Calculated properties

Task: estimate the r2SCAN result for Ca2CuNiN2 (space group Pmmm, #47).
Answer: average volume per atom 15 A^3/atom

Q: What does r2SCAN+rVV10 give for a (01-11)-oriented surface of AgAlSeS (space group P3m1, #156) (remark: perhaps lowered by a distortion)?
A: The surface energy is 0.5 J m⁻².